Calculated properties

PdCu2Ag in P4/mmm; r2SCAN; nearest neighbours (Cu–Ag): 2.64 Å; nearest neighbours (Pd–Cu): 2.64 Å